{"formula": "Mg2CaS3", "sg": "C2/m", "xc": "r2SCAN", "E_form [eV per atom]": -1.93}
{"formula": "GaCr5V6", "sg": "Immm", "xc": "PBEsol", "E_form [eV per atom]": -0.11}
{"formula": "Cd4Pb3S6Se", "sg": "R3m", "xc": "SOGGA11", "remark": "doubtful: it includes the strain energy of another functional's geometry", "E_form [eV per atom]": -0.42}
{"formula": "Cd2Y", "sg": "Cmcm", "xc": "vdW-DF3-opt2", "E_form [eV per atom]": -0.31}
{"formula": "AlB2P2Sb", "sg": "P3m1", "xc": "MS2", "remark": "doubtful: it includes the strain energy of another functional's geometry", "E_form [eV per atom]": -0.09}
{"formula": "BeHg2STe2", "sg": "I-4m2", "xc": "optPBE-vdW", "E_form [eV per atom]": -0.16}
{"formula": "Cd2Pt2SeTe3", "sg": "I4/mmm", "xc": "PET-MAD-S 1.6 (machine-learned potential)", "E_form [eV per atom]": -0.11}
{"formula": "In9AuNi5", "sg": "P31m", "xc": "AM05", "remark": "doubtful: it includes the strain energy of another functional's geometry", "E_form [eV per atom]": -0.11}
{"formula": "SrLaAsSe", "sg": "C2", "xc": "PBEsol", "E_form [eV per atom]": -1.73}
{"formula": "1T-tin diselenide", "sg": "P-3m1", "xc": "SevenNet-l3i5 (machine-learned potential)", "remark": "doubtful: it includes the strain energy of another functional's geometry", "E_form [eV per atom]": -0.33, "measured": "formation enthalpy = -124.7 kJ/mol, or -0.4308 eV/atom (298 K)"}
{"formula": "V2W7", "sg": "P-3m1", "xc": "HSE06", "remark": "doubtful: it includes the strain energy of another functional's geometry", "E_form [eV per atom]": -0.09}
{"formula": "WMgSe4", "sg": "P2/c", "xc": "r2SCAN", "remark": "doubtful: it includes the strain energy of another functional's geometry", "E_form [eV per atom]": -0.54}
{"formula": "Ga4Pt5Mn", "sg": "P4/mmm", "xc": "HSE06", "E_form [eV per atom]": -0.71}
{"formula": "NaHTe", "sg": "P4/nmm", "xc": "BEEF-vdW", "remark": "doubtful: it relaxed to a cell whose proportions differ from the given one's by over 8%", "E_form [eV per atom]": -0.36}
{"formula": "Au2MgSiTe4", "sg": "I-42m", "xc": "PET-OMat-S+D3(BJ) (machine-learned potential)", "E_form [eV per atom]": -0.14}
{"formula": "CH2P4", "sg": "P1", "xc": "rev-vdW-DF2", "E_form [eV per atom]": 0.27}